Simulation summary

formula  symmetry  theory  result
SrLaTe2  R-3m  r2SCAN+rVV10  strontium 4d density of states at the Fermi energy per eV per strontium atom 0.34; lanthanum 5d density of states at the Fermi energy per eV per lanthanum atom 1.20; lanthanum 4f density of states at the Fermi energy per eV per lanthanum atom 0.19; tellurium 5s density of states at the Fermi energy per eV per tellurium atom 0.003; tellurium 5p density of states at the Fermi energy per eV per tellurium atom 0.068
Al4PtBaGe2  R-3m  DFT (r2SCAN)  barium 5d density of states at the Fermi energy per eV per barium atom 0.37; platinum 5d density of states at the Fermi energy per eV per platinum atom 0.095; aluminum 3p density of states at the Fermi energy per eV per aluminum atom 0.27; germanium 4s density of states at the Fermi energy per eV per germanium atom 0.009; germanium 4p density of states at the Fermi energy per eV per germanium atom 0.43
RhMgGd2O6  P21/c  DFT (r2SCAN)  gadolinium 5d density of states at the Fermi energy per eV per gadolinium atom 0.022; gadolinium 4f density of states at the Fermi energy per eV per gadolinium atom 0.005; rhodium 4d density of states at the Fermi energy per eV per rhodium atom 0.67; oxygen 2p density of states at the Fermi energy per eV per oxygen atom 0.081
Au8SnSb2  P-1  DFT (r2SCAN)  gold 5d density of states at the Fermi energy per eV per gold atom 0.10; tin 5s density of states at the Fermi energy per eV per tin atom 0.093; tin 5p density of states at the Fermi energy per eV per tin atom 0.51; antimony 5s density of states at the Fermi energy per eV per antimony atom 0.047; antimony 5p density of states at the Fermi energy per eV per antimony atom 0.56
LaAu4Al4  P42/nmc  DFT (r2SCAN)  lanthanum 5d density of states at the Fermi energy per eV per lanthanum atom 0.86; lanthanum 4f density of states at the Fermi energy per eV per lanthanum atom 0.11; gold 5d density of states at the Fermi energy per eV per gold atom 0.083; aluminum 3p density of states at the Fermi energy per eV per aluminum atom 0.36
CuCa4  C2/m  DFT (r2SCAN)  calcium 3d density of states at the Fermi energy per eV per calcium atom 0.62; copper 3d density of states at the Fermi energy per eV per copper atom 0.052
Ni3CrP4  Pm  DFT (r2SCAN)  chromium 3d density of states at the Fermi energy per eV per chromium atom 0.66; nickel 3d density of states at the Fermi energy per eV per nickel atom 0.34; phosphorus 3p density of states at the Fermi energy per eV per phosphorus atom 0.20
CoCaSi  P4/nmm  r2SCAN+rVV10  calcium 3d density of states at the Fermi energy per eV per calcium atom 0.47; cobalt 3d density of states at the Fermi energy per eV per cobalt atom 0.44; silicon 3p density of states at the Fermi energy per eV per silicon atom 0.27
RuFeV6  Cmmm  DFT (r2SCAN)  vanadium 3d density of states at the Fermi energy per eV per vanadium atom 0.54; iron 3d density of states at the Fermi energy per eV per iron atom 0.50; ruthenium 4d density of states at the Fermi energy per eV per ruthenium atom 0.23
Sr5Si2As6  Pbam  r2SCAN+rVV10  strontium 4d density of states at the Fermi energy per eV per strontium atom 0.005; silicon 3p density of states at the Fermi energy per eV per silicon atom 0.001; arsenic 4s density of states at the Fermi energy per eV per arsenic atom 0.00; arsenic 4p density of states at the Fermi energy per eV per arsenic atom 0.034
Zn2NiV  P4mm  DFT (r2SCAN)  vanadium 3d density of states at the Fermi energy per eV per vanadium atom 0.90; nickel 3d density of states at the Fermi energy per eV per nickel atom 0.33; zinc 3d density of states at the Fermi energy per eV per zinc atom 0.007
PtPd2Ni4  Cmmm  DFT (r2SCAN)  nickel 3d density of states at the Fermi energy per eV per nickel atom 0.93; palladium 4d density of states at the Fermi energy per eV per palladium atom 0.57; platinum 5d density of states at the Fermi energy per eV per platinum atom 0.46
Ni2GdSi2  I4/mmm  DFT (r2SCAN)  gadolinium 5d density of states at the Fermi energy per eV per gadolinium atom 0.70; gadolinium 4f density of states at the Fermi energy per eV per gadolinium atom 0.032; nickel 3d density of states at the Fermi energy per eV per nickel atom 0.76; silicon 3p density of states at the Fermi energy per eV per silicon atom 0.35
SnLa4SiTe2  P2/m  r2SCAN+rVV10  tellurium 5p density of states at the Fermi energy per eV per tellurium atom 0.041
AlCu14Co  Amm2  DFT (r2SCAN)  cobalt 3d density of states at the Fermi energy per eV per cobalt atom 1.00; copper 3d density of states at the Fermi energy per eV per copper atom 0.095; aluminum 3p density of states at the Fermi energy per eV per aluminum atom 0.33
Cu3Pt3Mn2  Pmmm  DFT (r2SCAN)  manganese 3d density of states at the Fermi energy per eV per manganese atom 0.16; platinum 5d density of states at the Fermi energy per eV per platinum atom 0.21; copper 3d density of states at the Fermi energy per eV per copper atom 0.072